DFT-r2SCAN predicts that rhombohedral AuGeAs (space group No. 160) (at the lattice parameters of AuSiAs) has a total (electronic + ionic) dielectric constant of 12.6. As measured, LaScO3 (Pnma) has a static permittivity of 30 (298 K). DFT-PBEsol predicts that monoclinic lanthanum scandate (LaScO$_3$) (space group No. 11) has a total (electronic + ionic) dielectric constant of 15.4. DFT-PBEsol gives rhombohedral LuAgSSe (space group No. 166) (+3% (11$\bar{2}$0) biaxial strain) (remark: doubtful) a total (electronic + ionic) dielectric constant of 24.6. DFT-r2SCAN predicts that monoclinic LaLuTa$_2$O$_8$ (space group No. 5) has a total (electronic + ionic) dielectric constant of 21.8. DFT-PBEsol predicts that tetragonal RbCsMgBr$_4$ (space group No. 107) has a total (electronic + ionic) dielectric constant of 8.5. DFT-r2SCAN gives monoclinic MgZn$_5$S$_4$Te$_2$ (space group No. 8) (at the lattice parameters of CdZn$_5$S$_4$Te$_2$) a total (electronic + ionic) dielectric constant of 9.3. DFT-PBEsol gives monoclinic Li$_2$CdGeSe$_2$Te$_2$ (space group No. 5) (remark: doubtful) a total (electronic + ionic) dielectric constant of 10.7. DFT-PBEsol gives Zn3CdAs4O14 (space group P1) a total (electronic + ionic) dielectric constant of 14.2. DFT-PBEsol predicts that rhombohedral KGeP (space group No. 160) (remark: doubtful) has a total (electronic + ionic) dielectric constant of 11.9. In experiments on unstrained LaGaO3 (distorted perovskite, Pnma), the static permittivity is 25. DFT-PBEsol predicts that orthorhombic LaGaO3 (space group Pnma) (+0.75% biaxial strain in the (001) plane) has a total (electronic + ionic) dielectric constant of 27.5. r²SCAN+D3(BJ) gives monoclinic Ba$_3$MoO$_6$ (space group No. 12) (+1% (010) biaxial strain) a total (electronic + ionic) dielectric constant of 34.8. DFT-r2SCAN gives orthorhombic CaGaAlSe$_4$ (space group No. 63) a total (electronic + ionic) dielectric constant of 9.8. DFT-r2SCAN gives trigonal K$_3$HCl$_2$ (space group No. 164) (+0.75% axial strain in the [11$\bar{2}$0] direction) a total (electronic + ionic) dielectric constant of 5.7. r²SCAN+D4 predicts that monoclinic CsRbTlInO$_4$ (space group No. 10) has a total (electronic + ionic) dielectric constant of 13.3. r²SCAN+D3(BJ)-ATM gives TiGeO4 (space group I-4m2) (on the lattice of TiSnO4) a total (electronic + ionic) dielectric constant of 33.2. DFT-PBEsol gives monoclinic CaCdZnS$_3$ (space group No. 8) a total (electronic + ionic) dielectric constant of 8.5.